First-principles data

compound; space group; case; theory; result
Mo; -; slab cut parallel to the (001) plane, ~8 Å thick, outermost Mo replaced by Fe; r2SCAN; magnetic moment 0.36 μB/atom
rhombohedral BaBiO3; -; magnesium substituting for bismuth (site 1 of 2), 25% Mg-doped; PBEsol+D3; "calculated maximum bandgap in the neighbourhood of the Fermi energy 0.956 eV; calculated highest occupied to lowest unoccupied eigenvalue gap 0.000 eV"
Na2Li2HfO4; C2/m; neutral Li vacancy, 27-atom cell, from the pure elements; PBEsol; energy of formation 4.34 eV
Zr2NiAl8; P4/mmm; neutral Zr interstitial, 44-atom cell, from the pure elements; r2SCAN+rVV10; energy of formation -0.11 eV